At the r2SCAN ΔSCF on r2SCAN+rVV10 geometries level, an O atom (in a molecule with no bond to the surface; bonded to C and Si; accepting an H bond from O; one of 2 alike) of intact adsorbed SiMe2(OMe)2 on α-cristobalite SiO<sub>2</sub>(101) surface with 4.9 single silanol groups per nm² (adsorbed at a surface density of 0.61 × 10¹⁴ per cm²) (remark: its lab check passed, but had no case like this) shows an E<sub>B</sub>(O 1s) (adsorbate-free surface E<sub>vac</sub> = 0, calibrated to one experimental line) of 538.17 eV, a XPS chemical shift of O 1s from the substrate component of 0.20 eV, an initial-state part of BE(O 1s) − BE(substrate O 1s) of 0.23 eV and a final-state contribution to the O 1s core-level shift relative to the substrate peak of -0.03 eV. At the PBEsol ΔSCF on r2SCAN+rVV10 geometries level, a C atom (in C16H41HfN4, which has no bond to the surface; bonded to 2 H, N and C; C-N 1.46 Å, C-C 1.53 Å; one of 5 alike) of reacted Hf(NEt2)4 (turned into C16H41HfN4 (with H from the slab, with no bond to the surface)) on Ru(0001), with a full layer of H in fcc hollows (coverage 0.63 per nm²) (remark: its lab check passed, but had no case like this; other products may be lower; the hole is probably overscreened in this small cell; a charge-transfer final state, so the main line may lie higher) shows a BE(C 1s) relative to the Fermi edge with single-line experimental calibration of 286.57 eV. According to HSE06 on r2SCAN geometries, an O atom (bonded to 4 Zn; 3.72 Å from the defect) at an O vacancy (charge +2; the missing O was bonded to 1 Ga and 3 Zn; nearest metals Zn at 2.2 Å, Zn at 2.4 Å, Zn at 2.8 Å, Ga at 2.9 Å and Ga at 3.1 Å) in a-Ga-Zn-O (cation ratio Ga:Zn = 1:5) (remark: such values missed their lab check; a learned potential made the glass; includes a lasting rearrangement of the glass) has a ¹⁷O quadrupolar coupling constant C_Q of 1.47 MHz. At the RPBE//r2SCAN+rVV10 level, the etch reaction LaCl3(s) + 3 Hdmae(g) → La(dmae)3(g) + 3 HCl(g) (dmae = 2-dimethylaminoethoxide) of bulk crystalline LaCl<sub>3</sub> (space group P63/m) (remark: only r2SCAN+rVV10 has a lab check's verdict) shows an overall reaction energy per atom removed of 2.81 eV. According to PBEsol on HSE06 geometries, the Ir<sub>i</sub> defect in alpha-gallium mononitride (charge 0, spin 1/2, about Cs symmetry, nucleus: Ga with 4 N at 1.91 to 2.06 Å and 1 Ir at 2.43 Å, 2.43 Å from the atom with the most spin, mean of 2 alike) (remark: the isotropic part lacks core polarization) has an isotropic hyperfine parameter a(⁶⁹Ga) of -52.4 MHz and a dipolar hyperfine coupling T(⁶⁹Ga) (A∥ = A<sub>iso</sub> + 2T) of 4.26 MHz. At the DFT-r2SCAN level, the (Al<sub>Y</sub> + Zr<sub>Y</sub>) complex in cubic yttrium(III) oxide (charge +1, C1 symmetry, local vibrational mode: the highest of 2 found about its light atoms, mainly a stretch of O-Al) (remark: the structure may be metastable in r2SCAN) shows a fraction of the mode's kinetic energy on one O atom 1.81 Å from the defect Al atom of 0.47, a fractional contribution of the defect's aluminum atom to the kinetic energy of the mode of 0.26, a fraction of the mode's kinetic energy on one O atom 1.82 Å from the defect Al atom of 0.06 and a vibration angle of the defect's Al atom from a ⟨110⟩ direction of 5 °. At the r2SCAN+rVV10 level, a C atom (in C9H17N2Zr; bonded to 3 H and N; one of 4 alike) of the adsorbed product of the step Ge-H* + ZrCp(NMe2)3 → Ge-Zr(C5H5)(NMe2)2* + HNMe2 on Ge(100)-(2×1):H with H–Ge–Ge–H dimers (adsorbed at a surface density of 0.78 × 10¹⁴ per cm²) (remark: the product may have lower forms) shows a r(C-H) of 1.10 Å, a r(C-N) of 1.45 Å and a height above the topmost non-hydrogen atom of the adsorbate-free surface of 3.5 Å. According to ωB97M-V/SMD//B3LYP-D4, the first intermediate in the aqueous oxidation of the Ge-Si bond of GeH(OH)2-SiH3 (a cluster model of SiGe) by H2O2 with HF (3 further explicit waters, etchant at 1 mol/L, its parts already together, multistep oxidation; at this point: with the bond broken and nothing in its place) has an IAO charge on the central Ge atom of 0.52 e and an IAO partial charge of the leaving silicon atom of 1.08 e. According to r2SCAN + Landauer transport, the Co-decorated Σ5(001) twist GB in fcc-Cu (on Cu sites, solute coverage 1.56 atoms/nm²) (remark: this method missed its lab check on pure metals' clean boundaries; the functionals differ widely on the added resistance; what a magnetic solute adds depends strongly on the functional; may not be converged) has a ΔRA relative to the clean boundary of 0.009 fΩ m², a specific resistance of 0.167 fΩ m², a 1 − T̄ (T̄ = mean electron transmission probability) of 15.6 % and a Landauer G/A of 0.9337 ×10¹⁵ S/m². According to PBEsol ΔSCF on r2SCAN geometries, the (Ca<sub>Hf</sub> + Zr<sub>Hf</sub>) complex in monoclinic hafnium dioxide (space group P2<sub>1</sub>/c) (charge -2, atom: O with 1 Zr at 1.96 Å, 1 Hf at 2.05 Å and 1 Ca at 2.21 Å, 2.0 Å from the defect) (remark: such values missed their lab check) has an O 1s core-level shift relative to the same site in the perfect crystal of -0.96 eV and an O 1s core-level shift with respect to the site-averaged pristine bulk value of -1.20 eV. At the HISS level, the (Te<sub>As</sub> + Va<sub>As</sub>) complex in zincblende gallium monoarsenide (space group F-43m) (net spin moment: 0 μB for charge +2, 1 μB for charge +1) (remark: one charge is never the lowest (negative U); such values missed their lab check) shows a full width at half maximum of the emission band at 0 K for electron capture at charge +2 of 0.12 eV and a PL band width W(0 K) for hole capture by the +1 state of 0.17 eV. At the DFT-r2SCAN level, an additional Cl atom in a-W<sub>64</sub>B<sub>20</sub>N<sub>16</sub> (in one cell, at the highest saddle of the easiest endless path, with nearby atoms W 2.22, W 2.27, W 2.28, W 2.42, W 2.62 Å away, without zero-point energy) (remark: not checked against measurements; for H in metallic glasses such barriers are mostly above the measured ones; a learned potential made the glass) shows an E<sub>a</sub> for permeation from Cl<sub>2</sub>(g) per atom of 4.71 eV. At the ωB97X-D3(BJ) level, the transition state of the gas-phase insertion MoH2(EtCp)2 + SiF2 → MoH(SiHF2)(EtCp)2 (singlet pathway) shows a length of the breaking Mo–H bond of 2.54 Å, a MBO of the breaking Mo–H bond of 0.17, a Mo-Si distance (forming bond) of 2.32 Å, a Mayer bond order of the incipient Mo···Si bond of 1.02, a Si-H distance (forming bond) of 1.52 Å and a Mayer bond order of the incipient Si···H bond of 0.78. According to binary-encounter-Bethe (BEB) theory on G0W0 levels//ωB97X-D3(BJ), gaseous AlH(OtBu) (name: (tert-butoxo)hydridoaluminium) (remark: not checked against measurements) has a total EI cross section (50 eV) of 16.2 Å², a total EI cross section (70 eV) of 17.0 Å², a total EI cross section (100 eV) of 16.4 Å², a total EI cross section (200 eV) of 12.9 Å², a total EI cross section (500 eV) of 7.47 Å² and a total EI cross section (1000 eV) of 4.51 Å². At the DFT-r2SCAN level, an O atom (bonded to 3 Ga; 3.27 Å from the defect) at interstitial H (charge +1; as a hydroxyl; nearest metals Ga at 2.4 Å, Zn at 2.5 Å, Zn at 2.6 Å, Ga at 2.7 Å and Ga at 3.0 Å) in a-Ga-Zn-O (cation ratio Ga:Zn = 2:1) (remark: not checked against measurements; a learned potential made the glass; includes a lasting rearrangement of the glass; without the cell's charged background, about 0.2 eV higher per unit of positive charge; with the core hole its sign may differ) shows a ΔE<sub>B</sub>(O 1s, initial state) with respect to the pristine-film O average of 0.59 eV and an initial-state chemical shift of the O 1s XPS binding energy from the same atom's defect-free value of 0.34 eV. At the r2SCAN+rVV10 level, 8 Zn_Mg in 16-formula-unit wurtzite MgO (single stress-free SQS cell, P1) (remark: not checked against measurements; the wurtzite cell's phonons weren't tested) shows a mean Zn–X distance (X = bonded atom) of 1.976 Å, an effective number of neighbours coordinating zinc of 4, a mean Mg–X distance (X = bonded atom) of 1.961 Å and an effective number of neighbours coordinating magnesium of 4.